Calculated properties

Task: estimate the RPBE result for tetragonal ErPd2Si2(112) surface (space group I4/mmm) (remark: on (112), next to Er and Pd).
Answer: RPBE energy of H2 fragments coadsorbed on neighboring sites 0.29 eV